crystal & symmetry & system & theory & nearest-neighbour distance of V in the bulk, charge state 0 [Å] & q_Löwdin(V), bulk, defect charge 0 [e] & m$_{Hirshfeld}$(V) in the bulk, q = 0 [μ_B] & bulk defect relaxation volume (q = 0) [Å³] \\
\hline
AlN & P6$_3$mc & V substituting for Al at a mixed (a+c) threading dislocation, b = 1/3⟨11-23⟩, line direction [0001], slip plane (1$\bar{1}$00), lowest-energy core found, one defect every 10.0 Å along the line & r²SCAN & 1.97 & 1.22 & 1.73 & 3.6 \\